{"compound": "Si(111), with one H on each top Si atom, then modified (added HCl: 0.9 per nm²)", "system": "recoil ejection of Cl from the surface, kick along the outward normal to the Cl atom, which has 1 Cl-Si bond to the surface and lies 0.15 Å below the highest atom, 1.15 nm² cell at 0 K", "method": "r2SCAN", "remark": "this method missed its lab check on differences between elements' cohesive energies", "frozen-atom removal energy (to take neutral Cl far away with every atom frozen) [eV]": 4.16}